Crystal, Space group, Case, Functional, ΔEf [eV atom⁻¹], measured
Hg2I2S, P3m1, -, PBE, -0.16, -
WF3, R-3c, -, r2SCAN+U+rVV10, -2.50, -
S2SnTeTl4, I4/mcm, spin polarization neglected, r2SCAN, -0.36, -
AsBaKPt, Pnma, -, r2SCAN+rVV10, -0.85, -
Cu2S, Pn-3m, -, r2SCAN, -0.12, "Cu2S (chalcocite, P21/c): formation enthalpy = -79.5 kJ/mol (298.15 K)"
H8O9P2, P1, spin polarization neglected, r2SCAN+rVV10, -1.53, -
MnMo2N3, P63/mmc, -, r2SCAN, -0.56, -
Ag2GaInTe4, I-4, -, HSE06, -0.41, -
BiN2U2, I4/mmm, -, r2SCAN+rVV10, -1.42, -
Be2F5K, C2, -, r2SCAN, -3.43, -
C28Cl6P10S, P3, -, r2SCAN+rVV10, -0.14, -
La3Mg3Ag2Zn, P-62m, -, PBE, -0.27, -
Al2Pt3Zr3, P63/mcm, -, r2SCAN, -1.09, -
GeNU, Cmcm, -, PBE, -0.93, -
KNiPS4, P42/mnm, -, r2SCAN+rVV10, -0.71, -
AcIS, P21/c, -, r2SCAN, -2.27, -